Computed values

formula; symmetry; case; functional; remark; C_Q(⁴⁵Sc) [MHz]
monoclinic hafnium dioxide; P2_1/c; Nb-Sc pair (NbHf–ScHf), charge +1, spin 1/2, about C1 symmetry, nucleus: Sc with 7 O at 2.12 to 2.28 Å, part of the defect, 2.19 Å from the atom with the most spin; PBEsol on HSE06 geometries; not checked against measurements; 12.5